Calculated properties

PET-OMAD-S (machine-learned potential) predicts that Ag2HfMoO6 in R-3 (remark: without LO-TO splitting) has an ω_max(Γ) of 835 1/cm.
LDA gives MoPt₂W in Pmm2, orthorhombic an average DOS within approximately ±0.2 eV of the Fermi level of 0.687 states/eV per atom and a mean Fermi velocity ⟨vF⟩ of 3.738 10⁵ m/s.
GGA-PBEsol predicts that Mo has a volumetric mass density of 10.38 g/cm3 and an a-axis lattice constant of 3.132 angstrom. When it is measured, the density is 10.2 g/cm³ (cubic) and a = 3.15 Å (bcc, 298 K).
PBE+D3(BJ) predicts that AlB₃N₂P₂ in Pmm2, orthorhombic (remark: doubtful: the gap is so narrow that the bands may be crossed or inverted) has a calculated band-gap energy of 0.08 eV.
HSE06@PBE predicts that CaFCl in P63/mmc (-1% biaxial strain in the (11-20) plane) has a calculated minimum vertical band gap of 7.194 eV.
r²SCAN gives AsNb₄P₃ in C2, monoclinic (+1.6% (001) biaxial strain) an average DOS within approximately ±0.2 eV of the Fermi level of 0.125 states/eV per atom, a strain energy per atom of 10.20 meV/atom and an average of the two in-plane principal stresses (tension taken as positive) of 6.292 GPa.
LDA gives Ga₃Zr in Pm3̄m, cubic (remark: without LO-TO splitting) an ω_max(Γ) of 235 1/cm.
GGA-PBEsol gives TaVO5 in I4mm a formation energy of -2.42 eV/atom.
LDA predicts that Al₃GaO₆ in R32, rhombohedral (R32 ordering, 50% unlike pairs) (remark: doubtful: it includes the strain energy of another functional's geometry) has a ΔE relative to the R3 configuration of 7.925 meV/atom.
WC gives MnNb in Cmmm, orthorhombic a net magnetic moment μ of 0.35 μ_B/atom.
GGA-PBEsol predicts that ScTaO4 in Pnc2 (-0.8% uniaxial strain along [001]) (remark: without LO-TO splitting) has an ω_max(Γ) of 843 1/cm.
PBEsol+D3 predicts that Ga2AlN3 in Cm has a volume per atom of 11.3 Å3/atom.